Q: What does RPBE//rev-vdW-DF2 give for the decomposition CH₃O* → CH₃* + O* over Ni-terminated δ-Ni₂Si(100), indexed with b < a < c?
A: The activation barrier from the adsorbed reactant is 1.42 eV.

Q: What does RPBE//rev-vdW-DF2 give for the reaction SiN* → N* + Si* on Si-terminated TaSi₂(101̄2)?
A: The activation barrier from the adsorbed reactant is 0.99 eV.

Q: What does rev-vdW-DF2 give for the surface reaction HCl_ad → Cl_ad + H_ad on Rh(111) in the presence of 6.0 preadsorbed I per nm² (surface cell area 1.01 nm²) (remark: this method missed its lab check on clean surfaces' barriers)?
A: The activation barrier from the adsorbed reactant is 0.14 eV and the reverse activation barrier from the separately adsorbed products is 0.79 eV.

Q: What does r2SCAN+rVV10//rev-vdW-DF2 give for HCHO* → CH₂* + O* on the Si-terminated NiSi₂(111) surface (remark: the same calculation in rev-vdW-DF2 missed its lab check)?
A: The activation barrier from the adsorbed reactant is 1.04 eV and the energy of the transition state relative to the gas-phase reactant is -0.57 eV.

Q: What does rev-vdW-DF2 give for SiCl₂I₂* dissociation to SiClI₂* + Cl* on the NiSi(111) surface exposing both Ni and Si (remark: this method missed its lab check; a lower path, on which other bonds change too, may exist; only an estimate, as no saddle converged)?
A: The activation barrier from the adsorbed reactant is 0.46 eV and the energy of the transition state relative to the gas-phase reactant is -0.22 eV.

Task: estimate the rev-vdW-DF2 result for the reaction Si(CH3)3(OH)* → Si(CH3)2(OH)* + CH3* on Ru(0001) (remark: this method missed its lab check).
Answer: activation barrier from the adsorbed reactant 0.80 eV and energy of the transition state relative to the gas-phase reactant -0.10 eV

Q: What does RPBE//rev-vdW-DF2 give for the reaction AlH(CH3)I* → AlHI* + CH3* on Al-terminated θ-CuAl2(001)?
A: The activation barrier from the adsorbed reactant is 0.64 eV and the energy of the transition state relative to the gas-phase reactant is -0.60 eV.

Q: What does RPBE//rev-vdW-DF2 give for the surface reaction cyclo[CCHCHCHCH](ads) → cyclo[CCCHCHCH](ads) + H(ads) on Al₃Sc(111) with mixed Al/Sc termination?
A: The activation barrier from the adsorbed reactant is 1.38 eV.

Task: estimate the RPBE//rev-vdW-DF2 result for the SiCl₂N(CH₃)₂* → SiClN(CH₃)₂* + Cl* step on the Si-terminated RhSi(011) slab (MnP prototype, axes b < a < c).
Answer: activation barrier from the adsorbed reactant 0.26 eV

Q: What does r2SCAN+rVV10//rev-vdW-DF2 give for the reaction cyclo[CH2CHCHCHCHCH]* → C6H6* + H* on Si-terminated tetragonal MoSi2(112) (remark: the same calculation in rev-vdW-DF2 missed its lab check)?
A: The activation barrier from the adsorbed reactant is 0.74 eV.

Q: What does optB88-vdW//rev-vdW-DF2 give for the reaction Ir(MeCp)* → Ir* + (MeCp)* on Ir(111) (remark: the same calculation in rev-vdW-DF2 missed its lab check; DFT didn't follow the whole path)?
A: The activation barrier from the adsorbed reactant is 1.34 eV.

Task: estimate the rev-vdW-DF2 result for the reaction SiBr2* → SiBr* + Br* on Si-terminated tetragonal WSi2(112) (remark: this method missed its lab check).
Answer: activation barrier from the adsorbed reactant 0.15 eV and energy of the transition state relative to the gas-phase reactant -2.13 eV

Q: What does RPBE//rev-vdW-DF2 give for CH₃CO* → CH₃* + CO* on Pt(111)?
A: The activation barrier from the adsorbed reactant is 1.35 eV.

Task: estimate the r2SCAN+rVV10//rev-vdW-DF2 result for BHOH* → BH* + OH* on W(110) (remark: the same calculation in rev-vdW-DF2 missed its lab check).
Answer: activation barrier from the adsorbed reactant 1.02 eV

Q: What does r2SCAN+rVV10//rev-vdW-DF2 give for MoO₂F* → MoOF* + O* on Mo(321) (remark: the same calculation in rev-vdW-DF2 missed its lab check)?
A: The activation barrier from the adsorbed reactant is 0.69 eV.

Task: estimate the RPBE//rev-vdW-DF2 result for the reaction CO* → C* + O* on Si-terminated PtSi(011) (axes b < a < c) (remark: the surface itself rearranges; a much lower path may exist).
Answer: activation barrier from the adsorbed reactant 2.52 eV and energy of the transition state relative to the gas-phase reactant 2.17 eV